- interstitial Na atom in the vicinity of the a-Al$_{2}$O$_{3}$/a-InGaZn$_{4}$O$_{7}$ interface, 1.4 Å into the amorphous Al2O3 from interface 1, bonded to 6 O at charge +1: TASK (remark: one site in one model; shallow levels aren't counted) stable charge across the gap of amorphous InGaZn4O7 1 e
- amorphous In-Ga-Zn oxide (In:Ga:Zn = 2:1:3), O atom (neighbours Zn at 1.90 Å (which has 4 O), Zn at 1.95 Å (4 O), Zn at 1.96 Å (4 O), In at 2.16 Å (6 O); 2.7 Å from the defect) at an O vacancy holding one H (charge -1; as H on metal; the missing O was bonded to 2 In, 1 Ga and 1 Zn; nearest metals In at 1.8 Å, In at 2.2 Å, Ga at 2.4 Å, Zn at 2.8 Å and Zn at 3.4 Å): HSE06 on r2SCAN geometries (remark: such values missed their lab check; a learned potential made the glass; it may ionize in a larger cell; metals trap two of the electrons, and in HSE06 such forms are almost never as stable as charge +1; includes a lasting rearrangement of the glass) quadrupole coupling C_Q of ¹⁷O 1.58 MHz, field-gradient asymmetry η 0.38
- α-quartz SiO$_{2}$, boron–potassium defect pair (B$_{Si}$–K$_{i}$), charge +1, spin 1/2, about C1 symmetry, nucleus: Si with 4 O at 1.60 to 1.62 Å, 3.78 Å from the atom with the most spin: r2SCAN on HSE06 geometries net spin on the atom (in its Voronoi cell) 0.000 electrons
- zinc-blende GaAs, oxygen–zinc defect pair (O$_{As}$–Zn$_{Ga}$), defect charge 0, point group C3v: HSE06 at r2SCAN's lattice mean distance from O to 3 Ga neighbours (for the defect's O, 64-site cell, one k-point) 2.018 Å
- zeta-Nb$_{2}$O$_{5}$, interstitial argon, each chemical potential set to the energy per atom of the pure element: HSE06 (remark: a lower state may be missing; not checked against measurements) formation energy with Fermi level in mid gap 4.95 eV, most stable charge with Fermi level in mid gap 0.00 e, formation energy with Fermi level at valence band top (charge +4) -1.31 eV, formation energy with Fermi level at valence band top (charge 0) 4.95 eV
- Mn_1 on clean TaC(100): transition-state theory on r2SCAN+rVV10 (remark: this method missed its lab check on barriers) rate per path of hopping in the easiest direction (25 °C) 6.2e+08 s⁻¹, rate per path of hopping in the easiest direction (100 °C) 2.6e+09 s⁻¹, rate per path of hopping in the easiest direction (250 °C) 1.3e+10 s⁻¹, rate per path of hopping in the easiest direction (400 °C) 3.3e+10 s⁻¹
- tetragonal SrTiO3 (I4/mcm), Pd on Ti's site, charge 0, atom: Sr with 12 O at 2.66 to 2.87 Å and 1 Pd at 3.36 Å, 3.4 Å from the defect: PBEsol ΔSCF on r2SCAN geometries (remark: such values missed their lab check, which had only other elements) core-level Sr 3d binding-energy shift (relative to the perfect crystal) 0.06 eV
- NbC (Fm-3m), F migration by the interstitial mechanism, at rest F takes a site of C and pushes that atom out: PBEsol + harmonic transition-state theory on rescaled r2SCAN geometries and vibrations (remark: not checked against measurements; one saddle of the network is mostly a move of host atoms, with an assumed prefactor; most of the impurity would be trapped at vacancies, so a measured diffusivity would be lower) log10 of the diffusivity in m²/s (100 °C) -38.2, log10 of the diffusivity in m²/s (400 °C) -24.9, log10 of the diffusivity in m²/s (800 °C) -18.7, activation energy of diffusion (Arrhenius slope at 400 °C) 2.21 eV, log10 of the diffusion prefactor D0 in m²/s (400 °C) -8.3
- monoclinic ZrO2 (P21/c), C on O's site next to Ca on Zr's site, in its lowest form at each charge: HSE06 (remark: not checked against measurements) lowest principal value of the elastic dipole (positive if it expands the crystal) (charge +4, Fermi level at the valence band top) 17.6 eV, middle principal value of the elastic dipole (positive if it expands the crystal) (charge +4, Fermi level at the valence band top) 20.8 eV, highest principal value of the elastic dipole (positive if it expands the crystal) (charge +4, Fermi level at the valence band top) 27.0 eV
- Ta$_{2}$NiSe$_{7}$ (C2/m, #12), r2SCAN-relaxed structure, b < a < c: r²SCAN (remark: without dispersion, so weakly bound layers or chains may lie too far apart) mean Fermi velocity 2.80 ×10⁵ m/s
- alpha-Al2O3 (R-3c), Ga on Al's site next to a vacancy of Al, charge 0, spin 3/2, about C1 symmetry, nucleus: O with 3 Al at 1.85 to 2.06 Å and 1 Ga at 2.05 Å, 2.34 Å from the atom with the most spin: HSE06 (remark: a state with opposed spins is lower; the ground state is unsure) principal ¹⁷O hyperfine value (smallest in size) -2.45 MHz, principal ¹⁷O hyperfine value (middle in size) -2.55 MHz, principal ¹⁷O hyperfine value (largest in size) -26.7 MHz, core-polarization part of the isotropic ¹⁷O hyperfine coupling 6.63 MHz
- polar o-phase (Pca21) Hf$_{0.5}$Zr$_{0.5}$O$_{2}$ (111) layer between two grounded Pt (111) contacts, 6 cation planes thick, ordered alloy, fcc Pt strained to fit the film, abrupt single-domain model, polarization counted from cubic fluorite, with Ta in place of all the outermost cations and 1/2 O added for each outermost cation at its top interface, polarized away from the top interface, planes counted from the interface that the polarization points away from: r2SCAN+rVV10 (remark: not checked against measurements; an electrode reconstructed) mean cation Bader charge in cation plane 1 2.91 e, mean cation Bader charge in cation plane 2 2.67 e, mean cation Bader charge in cation plane 3 2.67 e, mean cation Bader charge in cation plane 4 2.67 e, mean cation Bader charge in cation plane 5 2.67 e, mean cation Bader charge in cation plane 6 2.58 e
- H-passivated Si(100)-2×1 surface made up of H–Si–Si–H dimers, band of the symmetric C-H stretch of CH3 bonded to C (4 modes per cell) at the reacting site after the step Si-H* + Ir(acac)3 → Si-Ir(acac)2* + Hacac, computational cell 1.2 nm² in area: PBEsol (remark: the product may have lower forms) harmonic wavenumber (intensity-weighted mean) 2948 cm-1
- bare bixbyite In2O3(111), etch step *In + *OH + HF(g) → *In-F + H2O(g) (HF turning OH into H2O; once the site has reacted with 1 HF), 1.78 nm² cell: HSE06-D3(BJ)//r2SCAN+rVV10 (remark: not checked against measurements) adsorption energy before reaction (negative if bound) -1.18 eV, reaction energy (from the separated reactants to the separated products) -0.13 eV, reaction energy (from the separated reactants to the adsorbed products, before desorption) -0.50 eV, desorption energy of the gaseous product 0.38 eV
- hafnon (HfSiO$_{4}$), silicon–vacancy defect pair (Si$_{Hf}$–V$_{Hf}$), charge 0, spin 1, about C1 symmetry, nucleus: O with 1 Si at 1.70 Å and 1 Hf at 2.37 Å, with the most spin: HSE06 net p spin on the atom (in its PAW sphere) 0.698 electrons
- uncovered (0001) face of ruthenium, loss peak (mostly the antisymmetric C-H stretch of CH3 bonded to Si) in the infrared difference spectrum (after less before, reacting groups only, field normal to the surface, 20 cm-1 line width) of the step SiMe3* → SiMe2* + Me* (earlier: SiMe3(NMe2) dissociates at its bond to NMe2), computational cell 1.0 nm² in area: r2SCAN+rVV10 (remark: not checked against measurements; the product may have lower forms) infrared intensity lost (per cell, as that of one line of the same height) 2.5 km/mol